Computed values

1. 4H-SiC, (V_C–B_C) defect complex, 4H polytype, charge 0, spin 1/2, on the quasi-cubic site of C and the quasi-cubic site of C, about C1 symmetry, nucleus: C with 4 Si at 1.86 to 1.90 Å, 1.86 Å from the atom with the most spin: DD-PBE0 on HSE06 geometries ¹³C isotropic hyperfine parameter a_iso 19.4 MHz, b(¹³C) (where A∥ = a + 2b) 2.93 MHz, spin density integrated over the atom's Voronoi cell 0.031 electrons